Calculated properties

DFT-r2SCAN predicts that P at the Σ13 (31-40)[0001] symmetric tilt grain boundary in hcp Ru (substituting for Ru 0.6 Å from the boundary plane, one solute atom per 0.83 nm²) (remark: this method missed its lab check) has a segregation energy from a substitutional site in bulk Ru (negative if bound) of -2.24 eV.